Simulation summary

a-GaZnO (Ga:Zn = 1:2), O atom (bonded to 1 Ga and 3 Zn at 1.87 to 2.06 Å) (the higher in coupling of 2 such), defect-free, quenched sample 6
functional: r2SCAN with semicore states
remark: such values missed their lab check; a learned potential made the glass
¹⁷O quadrupolar coupling constant C_Q: 3.09 MHz

a-InGaO (In:Ga = 1:2), O atom (bonded to 1 In and 3 Ga; to 3 Ga without the defect; 2.42 Å from the defect) at an O vacancy holding one H (charge +1; as H on metal; the missing O was bonded to 1 In and 2 Ga; nearest metals Ga at 1.8 Å, Ga at 1.9 Å, In at 2.1 Å, Ga at 3.0 Å and Ga at 3.3 Å)
functional: LAK on r2SCAN geometries
remark: such values missed their lab check; a learned potential made the glass
¹⁷O quadrupolar coupling constant C_Q: 3.27 MHz

a-InZnO (In:Zn = 2:1), O atom (bonded to 3 In; 3.97 Å from the defect) at an O vacancy holding one H (charge +1; as H on metal; the missing O was bonded to 3 In; nearest metals In at 1.7 Å, In at 2.0 Å, In at 3.3 Å, Zn at 3.5 Å and In at 3.6 Å)
functional: HSE06 on r2SCAN geometries
remark: such values missed their lab check; a learned potential made the glass; includes a lasting rearrangement of the glass
¹⁷O quadrupolar coupling constant C_Q: 5.38 MHz

amorphous Ga-Zn oxide (Ga:Zn = 5:1), O atom (bonded to 3 Ga; 3.60 Å from the defect) at an O vacancy holding one H (charge +1; as H on metal; the missing O was bonded to 2 Ga and 1 Zn; nearest metals Ga at 1.8 Å, Ga at 2.2 Å, Zn at 2.4 Å, Ga at 2.9 Å and Ga at 3.1 Å)
functional: r²SCAN
remark: such values missed their lab check; a learned potential made the glass
¹⁷O quadrupolar coupling constant C_Q: 5.83 MHz
quadrupolar asymmetry: 0.67

a-InGaO (In:Ga = 1:5), O atom (bonded to 2 Ga; to 1 In and 2 Ga without the defect; 3.63 Å from the defect) at interstitial H (charge -1; as a hydroxyl; nearest metals Ga at 2.5 Å, Ga at 2.6 Å, Ga at 2.8 Å, Ga at 3.0 Å and Ga at 3.2 Å)
functional: r²SCAN
remark: such values missed their lab check; a learned potential made the glass; metals trap two of the electrons, and in HSE06 such forms are almost never as stable as charge +1; includes a lasting rearrangement of the glass; the sign means little, as η is near 1
¹⁷O quadrupolar coupling constant C_Q: -4.29 MHz
quadrupolar asymmetry: 0.95

amorphous InGaZnO_x (In/Ga/Zn molar ratio 3/2/1), O atom (bonded to 2 In and 2 Ga; 3.40 Å from the defect) at interstitial H (charge +1; as a hydroxyl; nearest metals Ga at 2.5 Å, In at 2.6 Å, In at 2.8 Å, In at 3.1 Å and In at 3.3 Å)
functional: LAK on r2SCAN geometries
remark: such values missed their lab check; a learned potential made the glass
¹⁷O quadrupolar coupling constant C_Q: -2.17 MHz

a-GaZnO (Ga:Zn = 2:1), O atom (bonded to 2 Ga and 2 Zn; 3.57 Å from the defect) at an O vacancy (charge 0; the missing O was bonded to 2 Ga and 2 Zn; nearest metals Zn at 2.1 Å, Ga at 2.2 Å, Ga at 2.2 Å, Zn at 2.3 Å and Ga at 3.5 Å)
functional: HSE06 on r2SCAN geometries
remark: such values missed their lab check; a learned potential made the glass
¹⁷O quadrupolar coupling constant C_Q: -3.14 MHz

amorphous InGaZnO_x (In/Ga/Zn molar ratio 2/3/1), O atom (bonded to 1 In, 1 Ga and 2 Zn at 1.84 to 2.37 Å), defect-free, quenched sample 6
functional: LAK on r2SCAN geometries
remark: such values missed their lab check; a learned potential made the glass
¹⁷O quadrupolar coupling constant C_Q: -2.75 MHz

a-InZnO (In:Zn = 1:2), O atom (neighbours Zn at 1.98 Å (which has 4 O), Zn at 2.09 Å (4 O), In at 2.10 Å (4 O), Zn at 2.13 Å (3 O); 2.38 Å from the defect) at an O vacancy with one H 2.5 Å away (charge -1; as H on metal; the missing O was bonded to 1 In and 3 Zn; the metals nearest to the vacant site are In at 1.6 Å, Zn at 1.8 Å, Zn at 1.8 Å, Zn at 2.1 Å and In at 3.4 Å)
functional: LAK on r2SCAN geometries
remark: such values missed their lab check; a learned potential made the glass; it may ionize in a larger cell; metals trap two of the electrons, and in HSE06 such forms are almost never as stable as charge +1
¹⁷O quadrupolar coupling constant C_Q: 1.93 MHz
quadrupolar asymmetry: 0.50

amorphous InGaZnO_x (In/Ga/Zn molar ratio 1/2/1), O atom (bonded to 2 In, 1 Ga and 1 Zn; 3.49 Å from the defect) at interstitial H (charge -1; as a hydroxyl; nearest metals In at 2.5 Å, Zn at 2.6 Å, In at 2.7 Å, In at 2.7 Å and Zn at 2.8 Å)
functional: r²SCAN
remark: such values missed their lab check; a learned potential made the glass; it may ionize in a larger cell; metals trap two of the electrons, and in HSE06 such forms are almost never as stable as charge +1; includes a lasting rearrangement of the glass; the sign means little, as η is near 1
¹⁷O quadrupolar coupling constant C_Q: 2.62 MHz
quadrupolar asymmetry: 0.99

a-InGaO (In:Ga = 1:1), O atom (bonded to 1 In and 2 Ga; 2.86 Å from the defect) at interstitial H (charge -1; as a hydroxyl; nearest metals In at 2.4 Å, Ga at 2.6 Å, In at 2.8 Å, Ga at 3.1 Å and Ga at 3.3 Å)
functional: HSE06 on r2SCAN geometries
remark: such values missed their lab check; a learned potential made the glass; metals trap two of the electrons, and in HSE06 such forms are almost never as stable as charge +1
¹⁷O quadrupolar coupling constant C_Q: 3.99 MHz

amorphous In-Ga-Zn oxide (In:Ga:Zn = 5:1:3), O atom (bonded to 2 In and 2 Zn; 3.00 Å from the defect) at interstitial H (charge +1; as a hydroxyl; nearest metals Zn at 2.6 Å, In at 2.6 Å, In at 2.7 Å, In at 2.7 Å and In at 2.8 Å)
functional: HSE06 on r2SCAN geometries
remark: such values missed their lab check; a learned potential made the glass
¹⁷O quadrupolar coupling constant C_Q: -1.80 MHz

amorphous InGaZnO_x (In/Ga/Zn molar ratio 1/1/4), O atom (bonded to 2 In and 2 Zn; 3.87 Å from the defect) at interstitial H (charge -1; as H on metal; nearest metals In at 1.8 Å, In at 2.1 Å, Zn at 2.2 Å, Zn at 2.4 Å and Zn at 3.2 Å)
functional: r²SCAN
remark: such values missed their lab check; a learned potential made the glass; usually not the lowest form at this charge
¹⁷O quadrupolar coupling constant C_Q: 2.84 MHz
quadrupolar asymmetry: 0.40

amorphous In-Ga-Zn oxide (In:Ga:Zn = 4:1:1), O atom (bonded to 4 In; 3.49 Å from the defect) at interstitial H (charge -1; as a hydroxyl; nearest metals Zn at 2.5 Å, In at 2.5 Å, In at 2.7 Å, In at 2.8 Å and In at 3.0 Å)
functional: LAK on r2SCAN geometries
remark: such values missed their lab check; a learned potential made the glass; metals trap two of the electrons, and in HSE06 such forms are almost never as stable as charge +1; includes a lasting rearrangement of the glass
¹⁷O quadrupolar coupling constant C_Q: 2.76 MHz

amorphous InGaZnO_x (In/Ga/Zn molar ratio 2/1/3), O atom (bonded to 1 In and 3 Zn; to 2 In and 2 Zn without the defect; 2.49 Å from the defect) at interstitial H (charge -1; as H on metal; nearest metals Zn at 1.7 Å, In at 1.8 Å, Zn at 2.7 Å, Zn at 2.8 Å and Zn at 3.0 Å)
functional: LAK on r2SCAN geometries
remark: such values missed their lab check; a learned potential made the glass; usually not the lowest form at this charge; includes a lasting rearrangement of the glass
¹⁷O quadrupolar coupling constant C_Q: -1.75 MHz

amorphous In-Ga-Zn oxide (In:Ga:Zn = 5:1:6), O atom (bonded to 4 Zn at 1.88 to 2.26 Å), defect-free, quenched sample 5
functional: LAK on r2SCAN geometries
remark: such values missed their lab check; a learned potential made the glass
¹⁷O quadrupolar coupling constant C_Q: 2.31 MHz